Simulation summary

N vacancy near the interface of a SiO₂ layer on top of Si₃N₄, 6.2 Å into the amorphous Si3N4 from interface 2, at a site bonded to 3 Si | HSE06 hybrid DFT (remark: one site in one model; the glass itself may hold the carrier; a nearby site is lower; a lower state of another sort isn't counted; includes a wider rearrangement of the stack; not converged with the cell's size; this method missed its lab check) | transition level above valence band of amorphous Si3N4 (+3/+1): 0.61 eV | transition level below conduction band of amorphous Si3N4 (+3/+1): 3.83 eV | transition level above valence band of amorphous SiO2 (+3/+1): 2.95 eV | transition level below conduction band of amorphous SiO2 (+3/+1): 4.52 eV